First-principles data

At the HSE06+BSE level, CO2 (R-3m) (at 1.5 GPa) shows a binding energy of the lowest direct exciton of 5.025 eV, an energy of the lowest bright exciton of 8.023 eV, an onset of strong absorption (10 per μm) of 7.817 eV, a reflectance at 589 nm of 4.845 % and a refractive index at 589 nm of 1.565. Experiment gives CO2 (solid, Pa-3) at ambient pressure a refractive index of 1.41 (at 589 nm).